DFT results

* calcium sulfate [Pmn2₁, orthorhombic]: r²SCAN+rVV10 theoretical density 3.00 g cm⁻³, ΔE vs. competing phases 32 meV per atom, cohesive energy 5.19 eV per atom; vs experimental value: CaSO4 (Cmcm): cohesive energy 2887.8 kJ/mol (298.15 K, enthalpy of atomisation at 298 K); CaSO4 (anhydrite, Cmcm): density 2.9 g/cm³
* ZrGeSi [Cmcm, orthorhombic]: DFT-r2SCAN theoretical density 6.07 g cm⁻³, ΔE vs. competing phases 8 meV per atom, cohesive energy 5.39 eV per atom, N(EF) 0.20 per eV per atom
* K₄Ba₃Bi₇O₂₁ [P4/mmm, tetragonal]: r²SCAN+rVV10 theoretical density 7.33 g cm⁻³, ΔE vs. competing phases -4 meV per atom, cohesive energy 4.20 eV per atom, N(EF) 0.07 per eV per atom
* WBO4 [Amm2]: DFT-r2SCAN theoretical density 7.41 g cm⁻³, ΔE vs. competing phases 126 meV per atom, cohesive energy 6.50 eV per atom
* YCoNiSi₂ [I4̄m2, tetragonal]: DFT-PBEsol theoretical density 6.05 g cm⁻³, ΔE vs. competing phases 24 meV per atom, N(EF) 0.66 per eV per atom
* PbAs2O6 [P63/mcm]: DFT-r2SCAN theoretical density 6.58 g cm⁻³, ΔE vs. competing phases -67 meV per atom, cohesive energy 4.24 eV per atom; vs experimental value: PbAs2O6 (P-31m): density 6.42 g/cm³ (288 K, specific gravity 15/15 C, crystalline salt)
* HfNbONS₂ [P2₁, monoclinic]: r²SCAN+rVV10 theoretical density 6.89 g cm⁻³, ΔE vs. competing phases 55 meV per atom, cohesive energy 6.49 eV per atom
* YSbO4 [C2/c]: DFT-r2SCAN theoretical density 6.12 g cm⁻³, ΔE vs. competing phases 47 meV per atom, cohesive energy 5.59 eV per atom
* Li₃CrF₆ [P2₁/c, monoclinic]: r²SCAN+U theoretical density 3.23 g cm⁻³, ΔE vs. competing phases 20 meV per atom
* Na₂N [Immm, orthorhombic]: optB86b-vdW theoretical density 1.36 g cm⁻³, ΔE vs. competing phases 75 meV per atom, N(EF) 0.44 per eV per atom
* Cu₄SiS₅ [I4̄, tetragonal]: DFT-r2SCAN theoretical density 4.23 g cm⁻³, ΔE vs. competing phases 0 meV per atom, cohesive energy 3.98 eV per atom, N(EF) 0.61 per eV per atom
* Pb₄Sb₂Te [R3̄m, rhombohedral]: DFT-r2SCAN theoretical density 8.37 g cm⁻³, ΔE vs. competing phases 2 meV per atom, N(EF) 0.03 per eV per atom